[optB88-vdW] Cu7W6 (space group R-3m), uniaxially strained by +3% along [1-100]: density of states within about 0.4 eV of the Fermi level = 0.695 states/eV per atom
[PET-MAD-S 1.6 (machine-learned potential)] AlGaIn3Sb5 (space group Imm2): shear modulus (Hill average) = 23.21 GPa, Young's modulus (Hill average) = 59.38 GPa, Poisson's ratio (Hill average) = 0.279, Vickers hardness (empirical estimate) = 3.505 GPa, longitudinal speed of sound in a polycrystal = 3.764 km/s, transverse speed of sound in a polycrystal = 2.083 km/s
[DD-r²SCANH] Zn3Cd3S2Se4 (space group Pm), +1.6% equibiaxial strain in (001): computed smallest direct gap = 1.971 eV
[mBEEF] AgBi2 (space group P-3m1), on the lattice of HgBi2: density of states within about 0.2 eV of the Fermi level = 0.505 states/eV per atom
[DFT-HSE06] Ta3HfBe8 (space group Fmmm) (remark: doubtful: it includes the strain energy of another functional's geometry): energy of formation = -0.24 eV per atom
[GFN1-xTB (tight binding)] CaAg2Br4 (space group C2/m): volume = 29.1 Å³ per atom
[PET-OMat-S (machine-learned potential)] Mg2VO3 (space group C2/m) (remark: doubtful): highest zone-centre vibration of the computed cell = 590.4 cm⁻¹
[HSE12] Ni12PtFeCo4 (space group P-1), uniaxially strained by +1% along [100]: density of states within about 0.4 eV of the Fermi level = 0.179 states/eV per atom, spin polarisation near the Fermi level = 6.96 %, largest spin moment on one atom = 3.411 μB
[r²SCAN+rVV10] ReCl4 (rhenium tetrachloride) (space group Cmmm) (remark: doubtful: it relaxed to a cell whose proportions differ from the given one's by over 8%): largest spin moment on one atom = 2.248 μB
[DFT-PBEsol] InSbGeTe4, sheet: lattice constant a = 4.219 Å, mean distance to the nearest neighbour = 2.929 Å, height between the outermost atoms = 10.49 Å
[DFT-PBEsol] CrCa2O4 (space group I4/mmm), [110], [001] shear strain component = +3%: density of states within about 0.2 eV of the Fermi level = 0.324 states/eV per atom, spin polarisation near the Fermi level = 85.36 %, largest spin moment on one atom = 1.616 μB, energy relative to the unstrained cell = 2.779 meV/atom, shear stress = 2.594 GPa
[r²SCAN-L] NiPt2Ta (space group I4/mmm): volume = 14.7 Å³ per atom
[MACE-MPA-0 (machine-learned potential)] In3HgIr4 (space group P4/mmm) (remark: doubtful: it relaxed to a cell whose proportions differ from the given one's by over 8%): lowest optical phonon at the zone centre (negative if imaginary) = 67.17 cm⁻¹
[DFT-PBEsol] Mn8Ge (space group I4/mmm): volume = 10.7 Å³ per atom
[DFT-HSE06] Mn7MgS4Se4 (space group P3m1) (remark: not the ground state): net moment = 2.19 μB per atom
[DFT-r2SCAN] Ru3Ba2O8 (space group C2/m), -1.2% equibiaxial strain in (001): density of states within about 0.4 eV of the Fermi level = 0.618 states/eV per atom, energy relative to the unstrained cell = 1.529 meV/atom, mean in-plane stress, positive in tension = -1.194 GPa